Calculations on RuCuAl₄ (space group C2/m) with DFT-r2SCAN yield an E_form of -0.40 eV per atom.

Calculations on UCuP₂ (space group P4/nmm) with DFT-HSE06 (remark: doubtful: it includes the strain energy of another functional's geometry) yield an E_form of -0.92 eV per atom.

With DFT-r2SCAN, we obtain for Hf₄TiBN₄ (space group I4/m) an E_form of -1.77 eV per atom.

With DFT-PBEsol, we obtain for SrTiNiAs₂ (space group F222) an E_form of -0.85 eV per atom.

With DFT-PBEsol, we obtain for Ti2CoPd (space group P4/mmm) an E_form of -0.48 eV per atom.

With DFT-PBEsol, we obtain for Zn₃Pb₅Se₄Te₄ (space group Cm) an E_form of -0.30 eV per atom.

Calculations on Cs2Na2NiPdSe4 (space group Pmm2) with PET-OMat-S (machine-learned potential) yield an E_form of -0.74 eV per atom.

With OFR2, we obtain for Mg2LaRh (space group Cmcm) (remark: doubtful: it includes the strain energy of another functional's geometry) an E_form of -0.45 eV per atom.

With RPA@r2SCAN, we obtain for Ta₃W (space group Immm) an E_form of -0.05 eV per atom.

Calculations on ZrMoSn₂S₈ (space group C2/m) with SCAN (remark: doubtful: it includes the strain energy of another functional's geometry) yield an E_form of -0.74 eV per atom.

Calculations on Na₂AgAuS₂ (space group P-6m2) with DFT-r2SCAN yield an E_form of -0.67 eV per atom.

Calculations on Cu₅S (space group C2/m) with mBEEF (remark: doubtful: it includes the strain energy of another functional's geometry) yield an E_form of 0.14 eV per atom.

With DFT-r2SCAN, we obtain for MnNi₄ (space group I4/m) an E_form of -0.11 eV per atom.

With PET-OMat-S (machine-learned potential), we obtain for YCrFeCoC (space group Pmmm) an E_form of 0.02 eV per atom.

Calculations on Mo5Cr (space group C2/m) with DFT-PBEsol yield an E_form of 0.04 eV per atom.

Calculations on Sc₂HfAs₃ (space group I4/mmm) with SCAN+rVV10 yield an E_form of -1.39 eV per atom.

With r2SCAN+D3(BJ), we obtain for InSb₅Te₉ (space group P3m1) an E_form of -0.17 eV per atom.

Calculations on ZrNb2WS8 (space group P3m1) with rev-vdW-DF2 yield an E_form of -1.18 eV per atom.

With DFT-PBEsol, we obtain for ZnCd₄Se₂Te₃ (space group Cm) an E_form of -0.44 eV per atom.

With SevenNet-0 (machine-learned potential), we obtain for MgSiAsP (space group P1) (ordering with P1 symmetry, 58% of pairs unlike) an E_form of -0.38 eV per atom.

With DFT (LDA), we obtain for Mg₅BeSSe₅ (space group R3) (remark: doubtful: it includes the strain energy of another functional's geometry) an E_form of -1.20 eV per atom.

Calculations on Ti₃FeRh₂ (space group P4/mmm) with MS-B86bl yield an E_form of -0.68 eV per atom.

With DFT-PBEsol, we obtain for LiAlZr₂O₆ (space group Pmm2) an E_form of -2.89 eV per atom.

Calculations on NbRuIrCu (space group Pmmm) with PET-OMAD-S (machine-learned potential) yield an E_form of -0.22 eV per atom.

Calculations on Hf₄Si₂CP (space group P-3m1) with optB86b-vdW yield an E_form of -0.83 eV per atom.

With r2SCAN+rVV10+SOC, we obtain for Pb₂Sn₂SeS₃ (space group Cmmm) an E_form of -0.53 eV per atom.

Calculations on Mg₈S₃Se₄Te (space group P4/mmm) with DFT-HSE06 (remark: doubtful: it includes the strain energy of another functional's geometry) yield an E_form of -1.37 eV per atom.

With optB88-vdW, we obtain for OsTe2Br12 (space group C2/m) (remark: doubtful: it includes the strain energy of another functional's geometry) an E_form of -0.56 eV per atom.

With DFT-HSE06, we obtain for YCuHf₂N₄ (space group Cmcm) (remark: doubtful: it includes the strain energy of another functional's geometry) an E_form of -1.40 eV per atom.

Calculations on RuPt₄Ni₃ (space group I4/mmm) with AM05 (remark: doubtful: it includes the strain energy of another functional's geometry) yield an E_form of -0.02 eV per atom.

Calculations on Hf4AuIn3 (space group I4/mmm) with BEEF-vdW yield an E_form of -0.17 eV per atom.

Calculations on BaSbTe₂F (space group C2/m) with HSE06+D3(BJ) yield an E_form of -1.68 eV per atom.